{"compound": "Na2Co3Cl8", "space_group": "R-3m", "method": "r2SCAN+U", "magnitude of e²qQ/h at the Co site [MHz]": 84.1, "frequency of the uppermost Co NQR line [MHz]": 17.4}
{"compound": "HfTaPt4", "space_group": "C2/m", "method": "r²SCAN", "absorption cross section per particle volume (C_abs/V) for a small sphere immersed in water, 400 to 700 nm [μm²/μm³]": 7.0, "absorption cross section per particle volume (C_abs/V) for a small sphere immersed in water, 700 to 1350 nm [μm²/μm³]": 6.3}
{"compound": "Mn3Co2", "space_group": "R-3m", "method": "r²SCAN", "average interband ε₂ between 800 and 2500 nm": 33}
{"compound": "ZnNi2O4", "space_group": "I41/a", "method": "r2SCAN+U", "C11 [GPa]": 288, "C12 [GPa]": 113, "C13 [GPa]": 165, "C33 [GPa]": 249, "C44 [GPa]": 97.2, "C66 [GPa]": 48.9}